First-principles data

Ba2HfZrO6 (space group P4/mmm) was studied in LAK, where its cell volume per atom equals 15 A^3/atom.

A neutral Y vacancy defect (VY) in AuCu3-type YPt3 (cell size N_atoms = 32) was studied in DFT (PBE), where its DOS near EF (about ±0.4 eV) equals 0.725 states/eV per atom.

Au2CuSn3 (10-10) (space group P-3m1) (7.4 Å slab) was studied in vdW-DF-cx, where its work function φ equals 4.2 eV.

Within DFT (PBE), a neutral Ga vacancy defect (VGa) in gallium antimonide (32-atom cell, Ga-rich growth conditions) (remark: doubtful) is found to have a formation energy of 1.6 eV.

A neutral Al antisite on the As site (AlAs) (site 1 of 5) in Ga4Al4P3As5 (space group Pm) (32-atom cell, chemical potentials of the pure elements) was studied in MACE-MPA-0 (machine-learned potential), where its formation energy equals 2.3 eV.

Within HSE06@PBE, a free-standing 2D crystal of PAsO4 (space group Pnma) (2-layer-thick film) is found to have a computed band gap of 6.1 eV.

Within DFT (PBE), the (111) surface of VIr3 (space group Pm-3m) (11.0 Å film) is found to have a DOS near EF (about ±0.2 eV) of 0.830 states/eV per atom.

CuPt-type PtAg was studied in DFT (PBE) (remark: doubtful: it includes the strain energy of another functional's geometry), where its heat of formation equals 0.0 eV per atom.

Within r2SCAN+D4, a free-standing 2D crystal of ordered In0.5Ga0.5Se (space group R3m) (2-layer-thick film) (remark: doubtful) is found to have an ionization potential (IP) of 6.0 eV.

The (11-20) surface of KCrS2 (space group R-3m) (3.6 Å film) was studied in DFT (PBEsol), where its surface energy equals 0.4 J/m^2.

Within DFT (PBEsol), Fe2O3 (space group R-3c) is found to have a DOS near EF (about ±0.2 eV) of 0.778 states/eV per atom, a spin polarisation near the Fermi level of -99.05 % and a highest spin moment of any atom of 0.854 μB. When Fe2O3 (α, corundum, R-3c) is measured, the ordered moment is 5 μB (for Fe, approximate, neutron diffraction).

zinc blende ZnO (110) (9.8 Å slab) was studied in DFT (PBE), where its computed band gap equals 1.2 eV. In experiments on bulk ZnO (zinc blende, F-43m), the band gap is 3.27 eV.

Within DFT (PBEsol), cadmium germanium nitride (11-20) (space group P3m1) (4.9 Å slab) is found to have an electron affinity of 5.1 eV.

NbMoSe4 (space group Pmma) was studied in DFT-LDA (remark: doubtful), where its DOS near EF (about ±0.4 eV) equals 0.496 states/eV per atom.

Within DFT (PBE), HfGeSi4N8 (space group I-4) is found to have a heat of formation of -0.9 eV per atom.

MgHfSi2O7 (space group C2) was studied in HSEsol, where its computed widest gap in the density of states around EF equals 6.458 eV and its computed HOMO-LUMO energy gap ΔEHL equals 6.458 eV.